Formula & Symmetry & Case & Theory & Remark & Result \\
\hline
monoclinic Bi$_{4}$Sb$_{2}$S$_{9}$ (100) surface & P2$_{1}$/m, #11 & slab: large & r2SCAN & - & E$_{ads}$ of CO (r2SCAN) -0.10 eV \\
tetragonal Al$_{2}$Ru (001) surface & I4/mmm, #139 & slab: large & r2SCAN & - & E$_{ads}$ of CO (r2SCAN) -1.443 eV \\
cubic Hf$_{4}$BN$_{3}$ (100) surface & Pm$\bar{3}$m, #221 & - & r2SCAN & - & E$_{ads}$ of CO (r2SCAN) -1.247 eV \\
trigonal Ga$_{2}$Ni$_{2}$Si (11$\bar{2}$0) surface & P$\bar{3}$m1, #164 & slab: large & r2SCAN & - & E$_{ads}$ of CO (r2SCAN) -1.171 eV \\
orthorhombic Pt$_{3}$Si (010) surface & - & slab: large & r2SCAN & - & E$_{ads}$ of CO (r2SCAN) -1.877 eV \\
rhombohedral Ti$_{4}$O (0001) surface & R$\bar{3}$, #148 & slab: large & r2SCAN & - & E$_{ads}$ of CO (r2SCAN) -3.944 eV \\
cubic Ti$_{4}$As$_{3}$ & I$\bar{4}$3d, #220 & - & r2SCAN & −2.30 eV on another face & E$_{ads}$ of CO (r2SCAN) -2.62 eV \\
tetragonal Al$_{2}$ZnTi (111) surface & P4/mmm, #123 & - & r2SCAN & - & E$_{ads}$ of CO (r2SCAN) -1.70 eV \\
orthorhombic Pd$_{2}$BaSb (100) surface & Pnma, #62 & - & r2SCAN & - & E$_{ads}$ of CO (r2SCAN) -1.456 eV \\
rhombohedral IrCa$_{2}$Si (0001) surface & R3m, #160 & slab: large & r2SCAN & - & E$_{ads}$ of CO (r2SCAN) -1.409 eV \\
β-Pt$_{3}$Nb & - & - & r2SCAN & - & E$_{ads}$ of CO (r2SCAN) -1.598 eV \\
MgPt5As & P4/mmm & (001) surface & r2SCAN & - & E$_{ads}$ of CO (r2SCAN) -1.61 eV \\
monoclinic Pd$_{5}$Ca$_{6}$ (10$\bar{1}$) surface & C2/m, #12 & slab: large & r2SCAN & - & E$_{ads}$ of CO (r2SCAN) -1.43 eV \\
TiRhCu2 & I4/mmm & (112) surface & r2SCAN & - & E$_{ads}$ of CO (r2SCAN) -1.46 eV \\
rock salt titanium nitride (100) surface & Fm$\bar{3}$m, #225 & - & r2SCAN & - & E$_{ads}$ of CO (r2SCAN) -0.71 eV \\
hexagonal Pt$_{3}$B (0001) surface & P6$_{3}$22, #182 & - & r2SCAN & - & E$_{ads}$ of CO (r2SCAN) -1.888 eV \\
tetragonal HfGeSe (001) surface & P4/nmm, #129 & slab: large & r2SCAN & - & E$_{ads}$ of CO (r2SCAN) -0.528 eV \\
hexagonal Zr$_{3}$InN$_{2}$ (0001) surface & P6$_{3}$/mmc, #194 & - & r2SCAN & - & E$_{ads}$ of CO (r2SCAN) -3.94 eV \\
monoclinic PtPdSi$_{2}$ & P2$_{1}$/m, #11 & - & r2SCAN & −1.13 eV on another face & E$_{ads}$ of CO (r2SCAN) -0.76 eV \\
orthorhombic Pd$_{4}$Si & Cmmm, #65 & - & r2SCAN & −1.53 eV and −1.85 eV on other faces & E$_{ads}$ of CO (r2SCAN) -1.759 eV \\
Ti4Ni2O & Fd-3m & (100) surface & r2SCAN & - & E$_{ads}$ of CO (r2SCAN) -4.238 eV \\
orthorhombic CuIr$_{2}$Tb$_{2}$ (112) surface & Immm, #71 & - & r2SCAN & - & E$_{ads}$ of CO (r2SCAN) -2.52 eV \\
tetragonal NiCsAs (001) surface & P4/nmm, #129 & - & r2SCAN & - & E$_{ads}$ of CO (r2SCAN) -0.48 eV; r²SCAN ΔE$_{ads}$(C) 4.45 eV; r²SCAN adsorption energy difference ΔE_C − ΔE_CO 4.93 eV \\
hexagonal Ni$_{6}$NbZr (0001) surface & P$\bar{6}$m2, #187 & - & r2SCAN & - & E$_{ads}$ of CO (r2SCAN) -1.887 eV \\